K1 La1 O6 Sn2 (#121), +2% biaxial strain in the (001) plane, other dimensions held by r2SCAN => effective mass of electrons 0.32 m₀
Mo2 Se1 Te7 W2 (#156), +1% uniaxial strain along [1-100] by r2SCAN+rVV10 => effective mass of electrons 0.72 m₀
Ag2 Se3 Si1 (#9) by mBJ => effective mass of electrons 0.26 m₀
Au1 La1 S2 (#7) by PBEsol => effective mass of electrons 0.51 m₀
6H-SiC (P63mc), +3.6% shear strain between [11-20] and [1-100] by r2SCAN => effective mass of electrons 0.47 m₀; vs expt.: unstrained SiC (6H, P63mc): electron mass 0.69 m_e
Bi1 F1 O1 (#156) by rev-vdW-DF2 => effective mass of electrons 1.74 m₀
C₅H₁₃Cl₃N₂Cd (#4) by rVV10 => effective mass of electrons 1.25 m₀
Mg2 O3 Sr1 (#71) by HSE06 => effective mass of electrons 0.39 m₀
C₂₆H₁₆O₂ (#14) by r2SCAN+D3(BJ) => effective mass of electrons 1.36 m₀
TlMnF3 (Pm-3m), +2% uniaxial strain along [001] by mBJ => effective mass of electrons 0.53 m₀
2H-BaNiO₃, -1% biaxial strain in the (0001) plane by PBEsol => effective mass of electrons 1.23 m₀
C1 O2 (#62) by HSE06+D3 => effective mass of electrons 0.73 m₀